Computed values

r2SCAN meta-GGA run on orthorhombic BaCl₂, (001) facet, t_film = 4.7 Å finished: surface energy γ = 0.2 J m⁻²
DFT (PBE) run on HfZrNi₂Sn₂ in R3m finished: formation enthalpy = -0.7 eV per atom
rev-vdW-DF2 run on BaSnPCl in R3m, sheet, 2 layers (remark: doubtful) finished: work function φ = 3.9 eV
PBE+D3 run on CsKH2F4 in I422 finished: CBM effective mass = 0.53 m₀
EAM (force field) run on NiCu₉ in P6̄m2 finished: elastic stiffness constant C44 = 32.03 GPa, ν (Hill average) = 0.345
DFT (PBE) run on FeAlGaF₉ in P3m1 (remark: doubtful: the cell and its end members may not have kept one structure) finished: E_mix (ref. FeAl₂F₉ and FeGa₂F₉, both P3̄m1) = 1.823 meV atom⁻¹
DFT (PBE) run on Hf₂ZrTiO₈ in Pm, chlorine-for-oxygen substitution (Cl(O)) (site 1 of 8), substituted fraction x = 1/16 finished: a-axis lattice constant = 6.182 Å, lattice parameter b = 3.903 Å, length of lattice vector c = 9.800 Å, average distance from the dopant site to its 3 nearest neighbors = 2.781 Å, change in cell volume per atom = -1.798 %
PBE+D3(BJ) run on Hf₂Se₃Te in P3m1 finished: a-axis lattice constant = 3.743 Å, length of lattice vector c = 12.49 Å